PBEsol on rescaled r2SCAN geometries gives a helium interstitial in tetragonal IrO$_2$ (iridium(IV) oxide) [P4$_2$/mnm] (under 1 bar of He, if no compound forms) (remark: not checked against measurements) a log10 of the helium solubility (atoms per host atom) at 100 °C of -34.3, a log10 of the helium solubility (atoms per host atom) at 400 °C of -21.8 and a log10 of the helium solubility (atoms per host atom) at 800 °C of -16.0.